Calculated properties

Compound, Space group, Method, Remark, Result
CdCu, P4/mmm, DFT-HSE06, doubtful: it includes the strain energy of another functional's geometry, formation energy 0.01 eV per atom
LuPd3Au, #2, DFT-HSE06, doubtful: it includes the strain energy of another functional's geometry, energy relative to the Cm ordering 14.50 meV/atom